[ωB97M-V/SMD//B3LYP-D4] breaking of the Sn-O bond in a cluster model of SnO2, Sn(OH)3-OSn(OH)3, on reaction with HF in the aqueous phase, microsolvated with 1 extra explicit H₂O, c(etchant) = 1 mol L⁻¹, new group adds to the metal first (remark: this method missed its lab check; includes the metal's uptake of water; the metal may hold too few waters; forms with a further bridge, which can be much lower, were left out): relative electronic energy of the product complex (separated reactants set to zero) = -96.3 kJ/mol
[ωB97M-V/SMD//B3LYP-D4] cleavage of the Ge–O bond by aqueous HF2⁻ in the Ge(OH)3-OGe(OH)3 cluster model of GeO2, associative path, 1 extra explicit water, 1 M etchant (remark: this method missed its lab check; with so few waters the separated reactants lie too high, so the etchant seems too reactive): relative electronic energy of the product complex (separated reactants set to zero) = -105.1 kJ/mol
[ωB97M-V/SMD//B3LYP-D4] aqueous oxidation of the Si-Sb bond of SiH2(OH)-SbH2 (a cluster model of antimony-doped silicon) by H2O2 with NH3, 3 additional explicit water molecules, 1 M preassociated etchant, stepwise oxidation (remark: this method missed its lab check): relative electronic energy of the product complex (separated reactants set to zero) = -475.0 kJ/mol
[ωB97M-V/SMD//B3LYP-D4] the aqueous cleavage of the Si-O bond of Si(OH)2F-OSi(OH)3 (a cluster model of SiO2) by water, 1 further explicit water, in pure water, associative path (remark: this method missed its lab check): relative electronic energy of the product complex (separated reactants set to zero) = -29.3 kJ/mol